Simulation summary

Formula & Symmetry & System & Method & Shear modulus (Hill average) [GPa] & Young's modulus (Hill average) [GPa] & Elastic constant C11 [GPa] & Elastic constant C12 [GPa] & Elastic constant C13 [GPa] & observed \\
\hline
hexagonal CSi & P-6m2, no. 187 & started as P-6m2 & rev-vdW-DF2 & 61.38 & 151.2 & 521.1 & 172.1 & 3.33 & CSi (phase not stated): shear modulus 186 GPa; CSi (α, P63mc): Young's modulus 483 GPa (single crystal, whisker, vendor data) \\